Simulation summary

Calculations on Br on O's site in monoclinic HfO2 (P21/c) (on the O site with 3 Hf neighbours at a mean 2.08 Å, net spin 0 μB at charge +5 and 1 μB at charge +4) with DD-r2SCAN (remark: it has rearranged away from the named sites; a lower electronic state was found; one charge is never the lowest (negative U); an unsure charge correction; the host also self-traps holes; such values missed their lab check) yield an E_abs for hole photoemission to the valence band from q = +5 (vertical) of 2.83 eV.